Computed values

## stannite Cu₂HgSnS₄, (001) in-plane biaxial strain of +0.75%
PBEsol results
lowest optical phonon at the zone centre (negative if imaginary): 45.08 cm⁻¹